First-principles data

| compound | symmetry | case | functional | remark | result |
|---|---|---|---|---|---|
| amorphous Ni₅₀Ta₅₀ with one added P atom | - | largest interstitial voids as initial sites, relaxed, arithmetic mean over sites | r²SCAN | not checked against measurements; a learned potential made the glass | solution energy with bulk phosphorus as the reference state -1.56 eV; E_sol at the TS of the minimum-barrier hop (vs. bulk P) -0.33 eV |
| RuSi | Pm-3m | Ta migration by the vacancy mechanism, on Si's site, paired with a vacancy of Si | optB86b-vdW on r2SCAN geometries | the same calculation in r2SCAN missed its lab check; may not be converged with the cell's size | activation energy of diffusion at a fixed vacancy concentration 3.86 eV |